Simulation summary

Crystal	System	Functional	Remark	Result
thermal ALD of MoSi2 on Si-terminated hexagonal MoSi2(10-11) from Mo((CH3)3CN)2(N(CH3)2)2, then Si2H6	doses: 10 Pa for 2 s then 100 Pa for 10 s, with 5 s purges	a mean-field microkinetic model on rev-vdW-DF2 (worse than guessing on published processes)	this model missed its lab check; growth from the precursor alone may be false; the model has no sink for the precursor's carbon, so any that stays limits growth; saturation is unsure, as dense layers rebuild the surface; no growth of MoSi2, with solid Si3N4 favoured; that may be false, as this functional puts deposition too far uphill	net Mo atom uptake per ALD cycle at 100 °C 0.020 atoms/nm²; net Si atom uptake per ALD cycle at 100 °C 0.011 atoms/nm²
molybdenum thermal ALD on the Mo(111) surface by alternating MoOCl4 and NH3 pulses	doses: 10 Pa for 2 s then 100 Pa for 10 s, with 5 s purges	a mean-field microkinetic model on r2SCAN+rVV10//rev-vdW-DF2 (worse than guessing on published processes)	this model missed its lab check; saturation is unsure, as dense layers rebuild the surface; etching; that may be false, as this functional puts deposition too far uphill	net Mo atom uptake per ALD cycle at 300 °C -1.1 atoms/nm²; net Mo atom uptake per ALD cycle at 400 °C -2.1 atoms/nm²